Calculated properties

LDA + Kubo-Greenwood on PBEsol geometries gives randomly distributed Nb_Al substitutional defects in copper dialuminide (I4/mcm) (2.9 defects per 100 lattice sites, i.e. 4% of the Al sublattice, static lattice, directionally averaged) (remark: many defects may have changed form on relaxing) a ρ_0 of 42.9 micro-ohm cm and a specific residual resistivity of the defects ρ_0/c of 15 μΩ cm per % of sites.